## tetragonal Al6 Co1 Ni2 Ru3 [I4/mmm]
SCAN+rVV10 results
electronic density of states near the Fermi level (within about 0.4 eV): 0.233 states/eV per atom

## Ag2GeSbS4 [Pmn21], (010) surface, 12.0 Å film
DFT-r2SCAN results
surface energy γ: 0.18 J/m^2

## rhombohedral lanthanum lutetium oxide [R-3]
r2SCAN+D3(BJ) results
remark: doubtful: it includes the strain energy of another functional's geometry
formation enthalpy: -3.80 eV/atom

## Cu2ZrS3, neutral S vacancy (next to 2 Cu and 2 Zr) in a sheet, 36-atom cell
HISS results
remark: doubtful
conduction band minimum below the vacuum level: 4.44 eV

## Hg3Se2Te [Pmm2], As substituting for Te, 1 in 4
DFT-PBEsol results
ΔE_sub: 0.87 eV

## triclinic Cd6 Se5 Te1 [P1]
DFT-PBEsol results
volume: 25.8 Å^3/atom

## tetragonal Nb1 O4 Sr2 [I4/mmm], (100) face, 10.0-Å-thick slab
DFT-r2SCAN results
electronic density of states near the Fermi level (within about 0.2 eV): 0.382 states/eV per atom

## rhombohedral ordered ZnS0.4Se0.2Te0.4 [R3m]
DFT-r2SCAN results
electron effective mass m*: 0.15 mₑ

## tetragonal Cu1 Ga1 Ir1 Zn1 [I-4m2], (100) face, 7.6-Å-thick slab
r2SCAN+SOC results
work function Φ: 4.52 eV

## hexagonal Ge1 Na1 P1 [P63mc], (10-10) face, 12.5-Å-thick slab
SevenNet-l3i5 (machine-learned potential) results
surface energy γ: 0.63 J/m^2

## YGeS [P4/nmm], (101) surface, 10.3 Å film
DFT-r2SCAN results
remark: doubtful
electronic density of states near the Fermi level (within about 0.2 eV): 0.198 states/eV per atom

## trigonal Ga1 Ge1 Y1 [P3m1]
DFT-PBEsol results
electronic density of states near the Fermi level (within about 0.4 eV): 0.193 states/eV per atom

## tetragonal Ge1 Ti2 [I4/mcm], In at the Ge position, 1 out of 8
DFT-PBEsol results
electronic density of states near the Fermi level (within about 0.4 eV): 0.755 states/eV per atom

## triclinic Bi4 Pb7 Se13 [P-1], neutral Se antisite on the Bi site (site 1 of 2), periodic cell with 48 atoms
DFT-r2SCAN results
remark: doubtful
total spin moment per cell: 0.111 μ_B
maximum spin magnetic moment on a single atom: 0.027 μ_B

## orthorhombic Al1 La3 O6 [Cmc21], Se at the O position (site 3 of 4), 1 out of 24
GW (G0W0 from HSE06) results
calculated largest gap near EF: 5.926 eV
calculated E_LUMO − E_HOMO: 5.926 eV

## MnFePd2Ni4 [Pmm2]
DFT-r2SCAN results
electronic density of states near the Fermi level (within about 0.4 eV): 0.535 states/eV per atom
spin polarisation near the Fermi level: -48.29 %
maximum spin magnetic moment on a single atom: 3.788 μ_B

## orthorhombic As5 P1 [Aem2], Te at the P position, 1 out of 6
rev-vdW-DF2 results
unit-cell parameter a: 13.00 Å
cell length b: 3.733 Å
lattice constant c: 11.06 Å
avg. dopant–NN distance (3 neighbors): 2.743 Å
volume change per atom: 0.739 %

## tetragonal Mg2 Sr1 Y1 [P4/mmm]
MACE-MPA-0 (machine-learned potential) results
Voigt–Reuss–Hill shear modulus: 17.46 GPa
VRH Young's modulus: 43.64 GPa
C11: 43.53 GPa
C12: 22.92 GPa
C13: 22.60 GPa
C33: 38.81 GPa

## cubic Ir1 Rh1 Sn1 Zn1 [F-43m]
HSEsol results
electronic density of states near the Fermi level (within about 0.2 eV): 0.368 states/eV per atom
average Fermi velocity: 4.942 10⁵ m/s

## TeSe [P212121], (001) surface, 5.6 Å film
DFT-HSE06 results
calculated band gap: 1.57 eV
measured: bulk Se0.5Te0.5 (alloy, P3121): optical gap = 0.75 eV (approximate, nominal composition, optical absorption)

## MgSn3O4 [C2/m], sheet, 1 layer
rVV10 results
conduction band minimum below the vacuum level: 2.89 eV

## rhombohedral Au1 Bi4 Pd2 [R-3m]
MACE-MPA-0 (machine-learned potential) results
Voigt–Reuss–Hill shear modulus: 15.58 GPa
VRH Young's modulus: 43.09 GPa
C11: 80.28 GPa
C12: 55.43 GPa
C13: 48.60 GPa
C33: 86.96 GPa

## monoclinic Cu1 Mn1 Se3 Sr1 [P21/m]
BEEF-vdW results
total magnetic moment per atom: 0.67 μB per atom

## NaBiZr2O6 [R3]
LMBJ results
calculated largest gap near EF: 4.569 eV
calculated E_LUMO − E_HOMO: 4.569 eV